DFT results

Ta-Pt compound TaPt5 (C2/m, monoclinic), (001) plane strained biaxially by +1.5% by r2SCAN => longest distance from Pt to its first shell of neighbours 2.934 Å, strain normal to the (001) plane -1.675 %